- hydroxylated monoclinic ZrO2(-111), with 4.5 bridging OH per nm², C atom (in C6H18N3Ti; bonded to 3 H and N; one of 6 alike) of the adsorbed product of the step O-H* + Ti(NMe2)4 → O-Ti(NMe2)3* + HNMe2, coverage 0.75 per nm²: PBEsol ΔSCF on r2SCAN+rVV10 geometries (remark: its lab check passed, but had no case like this; the product may have lower forms) C 1s binding energy (referenced to the vacuum level of the adsorbate-free surface, calibrated to one measured line) 289.95 eV
- (0001) surface of ruthenium with every fcc hollow occupied by one hydrogen atom, C atom (in C8H22N2Si; bonded to 3 C and N; C-C 1.52 to 1.53 Å, C-N 1.54 Å) of reacted SiH2(NHtBu)2 (turned into C8H23N2Si (with H from the slab, on Ru)), coverage 0.63 × 10¹⁴ cm⁻²: r2SCAN ΔSCF on r2SCAN+rVV10 geometries (remark: its lab check passed, but had no case like this; other products may be lower; the hole is probably overscreened in this small cell; a charge-transfer final state, so the main line may lie higher) C 1s core-level binding energy relative to EF (calibrated against one experimental peak) 287.28 eV